With MGGAC, we obtain for Mg2Y3Sn intermetallic (P-3m1, trigonal) (under biaxial strain of +2.4% in the (0001) plane, other dimensions fixed) a mean density of states in a window of roughly ±0.2 eV centred on EF of 0.501 states/eV per atom.
With mBEEF, we obtain for palladium platinum nickel silicide (PdPtNiSi3) (Pmm2, orthorhombic) a mean density of states in a window of roughly ±0.2 eV centred on EF of 0.322 states/eV per atom.
With vdW-DF-cx, we obtain for Sc3As2Se (P-3m1, trigonal) a mean density of states in a window of roughly ±0.2 eV centred on EF of 0.289 states/eV per atom.
Calculations on HfZrMo2N4 (R3m) with N12 yield a mean density of states in a window of roughly ±0.2 eV centred on EF of 0.573 states/eV per atom.
With HSE06 hybrid DFT, we obtain for Zr4Ti2MoBi (Amm2) a mean density of states in a window of roughly ±0.2 eV centred on EF of 0.484 states/eV per atom.
Calculations on cesium magnesium copper arsenide (CsMg2Cu2As3) (Pmmm, orthorhombic) with AM05 yield a mean density of states in a window of roughly ±0.2 eV centred on EF of 0.492 states/eV per atom.
With DFT (PBEsol), we obtain for TaPd2Au intermetallic (I4/mmm, tetragonal) a mean density of states in a window of roughly ±0.2 eV centred on EF of 0.601 states/eV per atom, a Fermi-surface average of vF of 3.514 10⁵ m/s, an arithmetic mean of the Voigt and Reuss shear moduli of 85.72 GPa, a modulus of elasticity (Hill average) of 228.9 GPa, an elastic stiffness c11 of 298.8 GPa and an elastic stiffness c12 of 214.7 GPa.
With DFT (PBEsol), we obtain for SrEu4Ag5 intermetallic (P4/mmm, tetragonal) (remark: doubtful) a mean density of states in a window of roughly ±0.2 eV centred on EF of 1.322 states/eV per atom.